{"compound": "m-hafnium(IV) oxide", "system": "Ru_i center, charge +2, spin 1, about Ci symmetry, nucleus: Hf with 7 O at 2.05 to 2.24 Å and 1 Ru at 2.56 Å, 2.56 Å from the atom with the most spin, mean of 2 alike", "method": "DD-PBE0 on HSE06 geometries", "remark": "hardly checked against measurements for such a metal; the ground state is unsure; the isotropic part lacks core polarization", "¹⁷⁷Hf Fermi contact hyperfine interaction [MHz]": -2.95, "dipolar ¹⁷⁷Hf hyperfine coupling constant T (A∥ = a_iso + 2T) [MHz]": 0.22}